Within RPBE ΔSCF on r²SCAN+rVV10 geometries, a surface Ti atom (bonded to 5 N, and to N of the adsorbate; 0.1 Å below the adsorbate-free surface's top heavy atom) beside intact adsorbed trimethyl(pyrrolidino)silane on bare TiN(100) (coverage 0.86 per nm²) (remark: its lab check passed, but had no case like this; its calibration, in a metal, may not carry over) is found to have a core-level Ti 2p3/2 binding energy (from the Fermi level, calibrated to one measured line) of 454.90 eV.

A surface Ti atom (bonded to 7 Si, and to Cl of the adsorbate; level with the adsorbate-free surface's top heavy atom) beside adsorbed atomic Cl on bare C54-TiSi2(001) (coverage 0.64 per nm²) was studied in RPBE ΔSCF on r²SCAN+rVV10 geometries (remark: its lab check passed, but had no case like this; the thin slab distorts; the surface is metastable, as it has a lower form; includes a rearrangement of the slab; its calibration, in a metal, may not carry over; a bond of the surface opens), where its core-level Ti 2p3/2 binding energy (from the Fermi level, calibrated to one measured line) equals 453.95 eV.